Simulation summary

formula; space group; functional; N(E) within ~0.2 eV of EF [states/eV per atom]
ZrMoSiGe; Pmm2; r2SCAN; 0.685
In2Al2N3P; Pmm2; TM; 0.081